amorphous indium gallium oxide with an atomic In:Ga ratio of 1:1, O atom (bonded to 3 In; to 3 In and 1 Ga without the defect; 3.04 Å from the defect) at an O vacancy holding one H (charge -1; as H on metal; the missing O was bonded to 4 In; nearest metals In at 2.1 Å, In at 2.3 Å, In at 2.3 Å, In at 2.6 Å and Ga at 3.1 Å)
functional: r2SCAN meta-GGA
remark: not checked against measurements; a learned potential made the glass; it may ionize in a larger cell; metals trap two of the electrons, and in HSE06 such forms are almost never as stable as charge +1; without the cell's charged background, about 0.2 eV higher per unit of positive charge; with the core hole its sign may differ
initial-state ΔBE(O 1s) vs. the O mean in the defect-free film: -0.15 eV
defect-induced initial-state shift in the O 1s binding energy of the same atom: 0.01 eV

low-density non-crystalline InGaZnO₄ (mass density 4.75 g/cm³), O atom (bonded to 2 In, 1 Ga and 1 Zn; 3.42 Å from the defect) at an O vacancy (charge +2; the missing O was bonded to 1 In, 1 Ga and 1 Zn; nearest metals Zn at 1.7 Å, In at 2.3 Å, Ga at 2.3 Å, Ga at 3.3 Å and Zn at 3.5 Å)
functional: r2SCAN meta-GGA
remark: not checked against measurements; a learned potential made the glass; without the cell's charged background, about 0.2 eV higher per unit of positive charge; with the core hole its sign may differ
initial-state ΔBE(O 1s) vs. the O mean in the defect-free film: 1.01 eV
defect-induced initial-state shift in the O 1s binding energy of the same atom: 0.16 eV

In-Ga-Zn oxide (amorphous, 2:1:1 metal atomic ratio), O atom (of a hydroxyl; neighbours Ga at 1.87 Å (which has 4 O), Ga at 1.92 Å (5 O); H at 1.004 Å; 1.0 Å from the defect) at an O vacancy holding two H (charge +2; as one H on metal and a hydroxyl; the missing O was bonded to 2 Ga and 1 Zn; nearest metals Ga at 1.8 Å, Ga at 1.9 Å, Zn at 2.1 Å, Ga at 2.5 Å and Ga at 3.7 Å)
functional: r2SCAN meta-GGA
remark: not checked against measurements; a learned potential made the glass; without the cell's charged background, about 0.2 eV higher per unit of positive charge; with the core hole its sign may differ
initial-state ΔBE(O 1s) vs. the O mean in the defect-free film: 1.07 eV
defect-induced initial-state shift in the O 1s binding energy of the same atom: 0.63 eV

amorphous In-Ga-Zn oxide (In:Ga:Zn = 1:1:2), O atom (bonded to 1 Ga and 2 Zn; 2.90 Å from the defect) at an O vacancy holding one H (charge -1; as H on metal; the missing O was bonded to 2 In and 2 Zn; nearest metals Zn at 1.6 Å, In at 1.9 Å, Zn at 2.3 Å, In at 2.8 Å and Zn at 3.5 Å)
functional: r2SCAN meta-GGA
remark: not checked against measurements; a learned potential made the glass; metals trap two of the electrons, and in HSE06 such forms are almost never as stable as charge +1; without the cell's charged background, about 0.2 eV higher per unit of positive charge; with the core hole its sign may differ
initial-state ΔBE(O 1s) vs. the O mean in the defect-free film: -0.26 eV
defect-induced initial-state shift in the O 1s binding energy of the same atom: 0.02 eV

amorphous In2O3, O atom (bonded to 3 In; 2.47 Å from the defect) at an O vacancy (charge 0; the missing O was bonded to 4 In; nearest metals In at 1.6 Å, In at 1.8 Å, In at 2.2 Å, In at 2.5 Å and In at 3.6 Å)
functional: r2SCAN meta-GGA
remark: not checked against measurements; a learned potential made the glass; with the core hole its sign may differ
initial-state ΔBE(O 1s) vs. the O mean in the defect-free film: -0.18 eV
defect-induced initial-state shift in the O 1s binding energy of the same atom: 0.23 eV

In-Ga-Zn oxide (amorphous, 4:2:3 metal atomic ratio), O atom (bonded to 3 In; 2.63 Å from the defect) at an O vacancy holding one H (charge +1; as H on metal; the missing O was bonded to 1 In, 1 Ga and 1 Zn; nearest metals Ga at 1.8 Å, In at 2.1 Å, Zn at 2.4 Å, In at 3.2 Å and Zn at 3.3 Å)
functional: r2SCAN meta-GGA
remark: not checked against measurements; a learned potential made the glass; without the cell's charged background, about 0.2 eV higher per unit of positive charge; with the core hole its sign may differ
initial-state ΔBE(O 1s) vs. the O mean in the defect-free film: 0.28 eV
defect-induced initial-state shift in the O 1s binding energy of the same atom: 0.33 eV

amorphous indium gallium oxide with an atomic In:Ga ratio of 3:1, O atom (bonded to 4 In; 3.04 Å from the defect) at an O vacancy holding two H (charge +2; as one H on metal and a hydroxyl; the missing O was bonded to 3 In; nearest metals In at 1.8 Å, In at 2.2 Å, In at 2.3 Å, In at 3.7 Å and In at 3.7 Å)
functional: r2SCAN meta-GGA
remark: not checked against measurements; a learned potential made the glass; without the cell's charged background, about 0.2 eV higher per unit of positive charge; with the core hole its sign may differ
initial-state ΔBE(O 1s) vs. the O mean in the defect-free film: 0.44 eV
defect-induced initial-state shift in the O 1s binding energy of the same atom: 0.30 eV

In-Ga-Zn oxide (amorphous, 5:1:6 metal atomic ratio), O atom (bonded to 1 In, 1 Ga and 2 Zn; 3.57 Å from the defect) at an O vacancy (charge 0; the missing O was bonded to 2 In and 2 Zn; nearest metals Zn at 1.7 Å, In at 1.8 Å, In at 2.0 Å, Zn at 2.4 Å and Zn at 3.1 Å)
functional: r2SCAN meta-GGA
remark: not checked against measurements; a learned potential made the glass; with the core hole its sign may differ
initial-state ΔBE(O 1s) vs. the O mean in the defect-free film: 0.14 eV
defect-induced initial-state shift in the O 1s binding energy of the same atom: 0.00 eV